| formula | space group | theory | result |
|---|---|---|---|
| SrCuSb | #109 | r2SCAN+rVV10 | interband contribution to ε$_2$ at 0.5 eV 0.17; interband contribution to ε$_2$ at 0.75 eV 0.66; interband contribution to ε$_2$ at 1 eV 0.95; interband contribution to ε$_2$ at 1.25 eV 2.3; interband contribution to ε$_2$ at 1.5 eV 8.1; interband contribution to ε$_2$ at 2 eV 19 |
| HfTaMo | #74 | DFT-r2SCAN | interband contribution to ε$_2$ at 3 eV 19; interband contribution to ε$_2$ at 5 eV 8.9 |
| AuZnGa$_4$ | #16 | DFT-r2SCAN | interband contribution to ε$_2$ at 3 eV 11; interband contribution to ε$_2$ at 5 eV 3.0 |
| Pd3Pt4In | I4/mmm | DFT-r2SCAN | interband contribution to ε$_2$ at 0.5 eV 115; interband contribution to ε$_2$ at 0.75 eV 66; interband contribution to ε$_2$ at 1 eV 57; interband contribution to ε$_2$ at 1.25 eV 43; interband contribution to ε$_2$ at 1.5 eV 35; interband contribution to ε$_2$ at 2 eV 22 |
| MgNiSn$_2$ | #63 | DFT-r2SCAN | interband contribution to ε$_2$ at 3 eV 19; interband contribution to ε$_2$ at 5 eV 7.2 |
| SrIrPtAl$_2$ | #129 | DFT-r2SCAN | interband contribution to ε$_2$ at 3 eV 8.1; interband contribution to ε$_2$ at 5 eV 5.3 |
| La$_4$AsSe$_3$ | #139 | r2SCAN+rVV10 | interband contribution to ε$_2$ at 0.5 eV 4.9; interband contribution to ε$_2$ at 0.75 eV 1.4; interband contribution to ε$_2$ at 1 eV 1.1; interband contribution to ε$_2$ at 1.25 eV 0.92; interband contribution to ε$_2$ at 1.5 eV 1.1; interband contribution to ε$_2$ at 2 eV 1.8 |
| LaPdIn | #62 | DFT-r2SCAN | interband contribution to ε$_2$ at 0.5 eV 44; interband contribution to ε$_2$ at 0.75 eV 40; interband contribution to ε$_2$ at 1 eV 41; interband contribution to ε$_2$ at 1.25 eV 37; interband contribution to ε$_2$ at 1.5 eV 29; interband contribution to ε$_2$ at 2 eV 19 |
| Y$_2$Sc$_3$Se$_6$ | #12 | DFT-r2SCAN | interband contribution to ε$_2$ at 0.5 eV 9.2; interband contribution to ε$_2$ at 0.75 eV 18; interband contribution to ε$_2$ at 1 eV 6.4; interband contribution to ε$_2$ at 1.25 eV 3.0; interband contribution to ε$_2$ at 1.5 eV 2.3; interband contribution to ε$_2$ at 2 eV 1.4 |
| BaLa$_2$Mg$_9$ | #166 | DFT-r2SCAN | interband contribution to ε$_2$ at 0.5 eV 98; interband contribution to ε$_2$ at 0.75 eV 57; interband contribution to ε$_2$ at 1 eV 30; interband contribution to ε$_2$ at 1.25 eV 22; interband contribution to ε$_2$ at 1.5 eV 24; interband contribution to ε$_2$ at 2 eV 16 |
| SrGa$_3$Al | #107 | DFT-r2SCAN | interband contribution to ε$_2$ at 3 eV 25; interband contribution to ε$_2$ at 5 eV 4.7 |
| BaFe$_2$C$_2$ | #139 | DFT-r2SCAN | interband contribution to ε$_2$ at 0.5 eV 36; interband contribution to ε$_2$ at 0.75 eV 29; interband contribution to ε$_2$ at 1 eV 23; interband contribution to ε$_2$ at 1.25 eV 18; interband contribution to ε$_2$ at 1.5 eV 18; interband contribution to ε$_2$ at 2 eV 13 |
| CaAgGa | #12 | DFT-r2SCAN | interband contribution to ε$_2$ at 3 eV 7.3; interband contribution to ε$_2$ at 5 eV 4.7 |
| ordered MgRuSn$_{0.5}$Ge$_{0.5}$ | #99 | DFT-r2SCAN | interband contribution to ε$_2$ at 3 eV 11; interband contribution to ε$_2$ at 5 eV 8.5 |
| Sr$_3$Y$_3$MgTe$_8$ | #166 | r2SCAN+rVV10 | interband contribution to ε$_2$ at 3 eV 5.6; interband contribution to ε$_2$ at 5 eV 9.2 |
| SrMgPt2Ga4 | Amm2 | DFT-r2SCAN | interband contribution to ε$_2$ at 0.5 eV 86; interband contribution to ε$_2$ at 0.75 eV 44; interband contribution to ε$_2$ at 1 eV 30; interband contribution to ε$_2$ at 1.25 eV 33; interband contribution to ε$_2$ at 1.5 eV 27; interband contribution to ε$_2$ at 2 eV 18 |